Task: estimate the r2SCAN-D4//ωB97X-D3(BJ) result for the product complex of the gas-phase reaction Si(CH3)3(NHSi(CH3)3) + HOSiH2OSiH2OH → Si(CH3)3(OSiH2OSiH2OH) + Si(CH3)3(NH2) (singlet; second reactant: a molecular model of a pair of neighbouring silanols; surface modeled: silica) (remark: not checked against measurements).
Answer: relative enthalpy at 298 K (vs. separated reactants) -108.0 kJ mol⁻¹

Q: What does r2SCAN-D4//ωB97X-D3(BJ) give for the product complex of the gas-phase reaction CH3CH2OH + Si(OH)3(Si(OH)3) → SiH(OH)3 + Si(OH)3(OCH2CH3) (singlet; second reactant: a molecular model of an oxygen vacancy, which is an Si-Si bond; surface modeled: silica) (remark: not checked against measurements)?
A: The relative enthalpy at 298 K (vs. separated reactants) is -191.1 kJ mol⁻¹.

Q: What does ωB97M-V//ωB97X-D3(BJ) give for the reactant complex (RC) for the abstraction AlH(CH3)2(g) + CH3(g) → Al(CH3)2(g) + CH4(g) (multiplicity = 2) (remark: not checked against measurements)?
A: The relative enthalpy at 298 K (vs. separated reactants) is -25.0 kJ mol⁻¹.

Task: estimate the PBE0-D3(BJ)//ωB97X-D3(BJ) result for the reactant complex of the gas-phase ligand exchange MoCp2Cl2 + AlH3 → MoHCp2Cl + AlH2Cl (total electron spin 0) (remark: not checked against measurements).
Answer: relative enthalpy at 298 K (vs. separated reactants) -112.0 kJ mol⁻¹

Task: estimate the r2SCAN-D4//ωB97X-D3(BJ) result for the reactant complex (RC) for the ligand-exchange reaction SnCl4 + SiH3N(CH3)2 → Sn(N(CH3)2)Cl3 + SiH3Cl in the gas phase (total electron spin 0) (remark: not checked against measurements).
Answer: relative enthalpy at 298 K (vs. separated reactants) -44.5 kJ mol⁻¹

Task: estimate the PBE0-D3(BJ)//ωB97X-D3(BJ) result for an intermediate of the gas-phase reaction Hf(CH3O)3Cp + Si(NH2)4 → Hf(CH3O)2(NH2)Cp + Si(NH2)3(OCH3) (singlet, with both the old and the new bonds; second reactant: a molecular model of an amino group; surface modeled: silicon nitride) (remark: not checked against measurements).
Answer: relative enthalpy at 298 K (vs. separated reactants) -53.3 kJ mol⁻¹

Task: estimate the r2SCAN-D4//ωB97X-D3(BJ) result for the reactant-complex minimum on the gas-phase potential energy surface for the oxidative addition Mo(CO)5 + SiH2Cl2 → MoH(SiHCl2)(CO)5 (total electron spin 0) (remark: not checked against measurements).
Answer: relative enthalpy at 298 K (vs. separated reactants) -58.2 kJ mol⁻¹

Task: estimate the PW6B95-D3(BJ)//ωB97X-D3(BJ) result for the reactant complex of the gas-phase ligand exchange Ir(acac)(CO)2 + BCl3 → IrCl(CO)2 + BCl2OC(CH3)(CHC(CH3)(O)) (singlet; acac: acetylacetonate) (remark: not checked against measurements).
Answer: relative enthalpy at 298 K (vs. separated reactants) -9.2 kJ mol⁻¹

Task: estimate the PBE0-D3(BJ)//ωB97X-D3(BJ) result for the product complex of the gas-phase protolysis Ru(EtCp)(dmpd) + CH3OH → Ru(CH3O)(dmpd) + EtCpH (singlet; EtCpH: 1-ethylcyclopentadiene, dmpd: 2,4-dimethylpentadienyl) (remark: not checked against measurements).
Answer: relative enthalpy at 298 K (vs. separated reactants) 127.2 kJ mol⁻¹

Q: What does PW6B95-D3(BJ)//ωB97X-D3(BJ) give for the gas-phase complex formed between MoO2Br2 and cyclic OSiH2OSiH2OSiH2OSiH2 before they react to yield MoO2(OSiH2OSiH2OSiH2OSiH2Br)Br (singlet; second reactant: a molecular model of a siloxane ring of four Si; surface modeled: silica) (remark: not checked against measurements)?
A: The relative enthalpy at 298 K (vs. separated reactants) is -35.7 kJ mol⁻¹.

Q: What does PBE0-D3(BJ)//ωB97X-D3(BJ) give for an intermediate of the gas-phase ligand exchange Ir(C2H4)2Cp + AlCl3 → Ir(C2H4)2Cl + AlCpCl2 (singlet, with both the old and the new bonds) (remark: not checked against measurements)?
A: The relative enthalpy at 298 K (vs. separated reactants) is -9.3 kJ mol⁻¹.

Task: estimate the PBE0-D3(BJ)//ωB97X-D3(BJ) result for the pre-reaction complex of the gas-phase protolysis AlF3 + HI → AlF2I + HF (total electron spin 0) (remark: not checked against measurements).
Answer: relative enthalpy at 298 K (vs. separated reactants) -45.6 kJ mol⁻¹

Q: What does PBE0-D3(BJ)//ωB97X-D3(BJ) give for the product complex of the gas-phase silylation CoCp(CO)2 + SiH4 → Co(SiH3)(CO)2 + CpH (singlet) (remark: not checked against measurements)?
A: The relative enthalpy at 298 K (vs. separated reactants) is 3.5 kJ mol⁻¹.

Task: estimate the ωB97M-V//ωB97X-D3(BJ) result for the reactant complex of the gas-phase protolysis MoOCl4 + HN(CH3)2 → MoO(N(CH3)2)Cl3 + HCl (singlet) (remark: not checked against measurements).
Answer: relative enthalpy at 298 K (vs. separated reactants) -97.9 kJ mol⁻¹

Q: What does PBE0-D3(BJ)//ωB97X-D3(BJ) give for the post-abstraction complex for TiI4 + SiCl3 → TiI3 + SiCl3I (gas phase) (multiplicity = 2) (remark: not checked against measurements)?
A: The relative enthalpy at 298 K (vs. separated reactants) is -113.1 kJ mol⁻¹.

Task: estimate the PBE0-D3(BJ)//ωB97X-D3(BJ) result for the reactant complex of the gas-phase protolysis In(CH3)3 + N2H4 → In(NH2NH)(CH3)2 + CH4 (singlet) (remark: not checked against measurements).
Answer: relative enthalpy at 298 K (vs. separated reactants) -64.9 kJ mol⁻¹